F⁻-induced Y–O bond scission in the Y2O3 model cluster Y(OH)2(H2O)-OY(OH)2(H2O) in water, 3 additional explicit waters, etchant concentration 1 mol/L, via initial coordination of the entering group to the metal by ωB97M-V/SMD//B3LYP-D4 (remark: this method missed its lab check; includes the metal's uptake of water; the metal may hold too few waters; forms with a further bridge, which can be much lower, were left out) => electronic energy of the second transition state (Y–O bond breaking with hydrogen transfer) with respect to the isolated reactants -117.4 kJ/mol
hydrolysis of the Ga–P bond in the GaP cluster model Ga(OH)2(H2O)-PH2 by H2O in aqueous solution, 1 further explicit water, in pure water, hydrolysis by ωB97M-V/SMD//B3LYP-D4 (remark: this method missed its lab check; includes the metal's uptake of water; the metal may hold too few waters) => electronic energy of the gallium–phosphorus bond cleavage transition state (TS2) referenced to the infinitely separated reactants -26.6 kJ/mol